DFT results

At the r2SCAN with semicore states level, a Ga atom (bonded to 4 O at 1.82 to 1.86 Å) in low-density a-InGaZnO₄ model with ρ = 5.24 g·cm⁻³ (sample 4, generated by quenching, no defect introduced) (remark: such values missed their lab check; a learned potential made the glass) shows a C_Q(⁷¹Ga) of 18.6 MHz.